a C dangling bond (backed by three Si) with added NH2 near the interface of SiO2 on the polar faces of 4H-SiC (d = 0.9 Å into 4H-SiC, interface 2: SiO$_{2}$/C-face 4H-SiC(000-1)) was studied in HISS (remark: one site in one model; one charge is only metastable; a lower structure may be missing; the same calculation in HSE06 missed its lab check), where its transition level above valence band of 4H-SiC (+2/+1) equals -0.32 eV.